First-principles data

Sc3Sb2Se in Immm by DFT (LDA) (remark: doubtful: it includes the strain energy of another functional's geometry) → heat of formation -1.23 eV per atom
Fe6GeMn in P-6m2, hexagonal, +2.4% uniaxial strain parallel to [11-20] by DFT-r2SCAN → V/N 12.2 Å³ per atom
VPbO2 in R-3m, spins parallel by DFT-HSE06 → net spin moment 0.47 Bohr magnetons per atom
Ni2Se3 in R-3m, rhombohedral by PBEsol+DMFT → computed bandgap 0.00 eV
CaCu4In in F-43m, cubic, at 2 GPa by r2SCAN+rVV10 → average DOS within approximately ±0.2 eV of the Fermi level 0.431 states/eV per atom
O8PbSrZr3 in Cm, monoclinic by DFT-HSE06 (remark: doubtful) → reciprocal of the direction-averaged inverse hole effective mass 1.426 mₑ
Ag2Cu2S4Ti in I-42m, tetragonal by TM → computed E_g (direct) 1.741 eV
C6H6N2O2 in Pna21, at 2 GPa by DSH → computed E_g (direct) 5.346 eV